DFT (r2SCAN) run on Ti₃Co₂Ga in P4/mmm finished: ΔHf = -0.35 eV per atom
DFT-PBEsol run on CaInGe in C2/m finished: intrinsic resistivity at 300 K = 43.9 uOhm cm
SevenNet-0 (machine-learned potential) run on Ta₅Pd₂ in I4/mmm finished: V/N = 17.4 Å³ per atom
DFT (r2SCAN) run on In₂BP₃ in I4̄m2, uniaxial [001] strain of -3% finished: softest optical mode frequency at q = 0 (negative if unstable) = 56.62 cm-1, lattice thermal conductivity (κxx + κyy + κzz)/3 at 300 K = 10.56 W/mK, lattice thermal conductivity perpendicular to the c axis at 300 K = 11.28 W/mK, directionally averaged lattice thermal conductivity at 300 K without isotope scattering = 10.60 W/mK
rev-vdW-DF2 run on Mo₂WRh₅ in Amm2 finished: V/N = 14.4 Å³ per atom
DFT (LDA) run on CaO₃ in Aea2, +1.5% biaxial strain parallel to (001) finished: low-frequency dielectric constant = 10.5
mBEEF run on Mg₂SrO₃ in P3̄m1 finished: ΔHf = -2.77 eV per atom
DD-r²SCANH run on BaZnOPo in P6₃mc finished: computed minimum direct band gap = 2.241 eV